Calculated properties

Calculations on the orthorhombic Dy3GaO6 (110) surface (space group Cmc21, No. 36) with r2SCAN yield a surface formation energy of 1.15 J/m^2.
Calculations on the (11-1) surface of La2O2(O2) (space group C2/m) with r2SCAN yield a surface formation energy of 0.72 J/m^2.
With r2SCAN, we obtain for the triclinic La5Al3Ti3O18 (110) surface (space group P-1, No. 2) a surface formation energy of 1.20 J/m^2.
Calculations on the triclinic CuP15 (011) surface (space group P-1, No. 2) with r2SCAN yield a surface formation energy of 0.12 J/m^2.
Calculations on the orthorhombic Ta7WGe16 (311) surface (space group P222, No. 16) with r2SCAN yield a surface formation energy of 1.16 J/m^2.
With r2SCAN, we obtain for the orthorhombic ScWC2 (103) surface (space group Pnma, No. 62) a surface formation energy of 2.14 J/m^2.
Calculations on the rhombohedral Y2OsIr3 (10-11) surface (space group R-3m, No. 166) with r2SCAN yield a surface formation energy of 2.10 J/m^2.
Calculations on the tetragonal NaLa(CN2)2 (101) surface (space group I422, No. 97) with r2SCAN yield a surface formation energy of 0.53 J/m^2.
Calculations on the (001) surface of LiSr4BiTe3 (space group P4/nmm) (another cut) with r2SCAN+rVV10 yield a surface formation energy of 0.43 J/m^2.
With r2SCAN+rVV10, we obtain for the cubic PdSn4Te4 (210) surface (space group P-43m, No. 215) (remark: perhaps lowered by a distortion) a surface formation energy of 0.30 J/m^2.
Calculations on the trigonal RuIr2Zn9 (01-11) surface (space group P-3m1, No. 164) with r2SCAN yield a surface formation energy of 1.18 J/m^2.
With r2SCAN, we obtain for the half-Heusler TaFeSb (111) surface (no spin) (remark: may be polar) a surface formation energy of 2.17 J/m^2.
Calculations on the hexagonal RhGaAl2 (11-20) surface (space group P63/mmc, No. 194) with r2SCAN yield a surface formation energy of 1.06 J/m^2.
Calculations on the orthorhombic AgInGeS4 (010) surface (space group Pnma, No. 62) with r2SCAN (remark: perhaps lowered by a distortion) yield a surface formation energy of 0.33 J/m^2.
With r2SCAN, we obtain for the C15b HfNi5 (111) surface a surface formation energy of 2.36 J/m^2.
Calculations on the (10-10) surface of Ho2ScHfRe6Os2 (space group P3m1) with r2SCAN yield a surface formation energy of 2.50 J/m^2.
With r2SCAN, we obtain for the (010) surface of InSbO4 (space group P21/c) a surface formation energy of 1.35 J/m^2.
Calculations on the trigonal Na2Sc6S9 (0001) surface (space group P-31m, No. 162) with r2SCAN yield a surface formation energy of 0.39 J/m^2.
With r2SCAN, we obtain for the (0001) surface of CaAuSb (space group P63/mmc) a surface formation energy of 0.71 J/m^2.
With r2SCAN, we obtain for the (107) surface of La3Pd4Sb4 (space group Immm) a surface formation energy of 0.76 J/m^2.
With r2SCAN, we obtain for the cubic Nd2CdTe4 (111) surface (space group Fd-3m, No. 227) a surface formation energy of 0.43 J/m^2.
Calculations on a (11-1)-oriented surface of monoclinic Li2HfO3 (lithium metahafnate) (space group C2/c, No. 15) with r2SCAN yield a surface formation energy of 1.22 J/m^2.
Calculations on the monoclinic SrY9Ga2S8 (10-3) surface (space group P2/m, No. 10) with PBEsol yield a surface formation energy of 0.73 J/m^2.
Calculations on the monoclinic Cr2VBO6 (100) surface (space group P21/c, No. 14) with r2SCAN yield a surface formation energy of 1.71 J/m^2.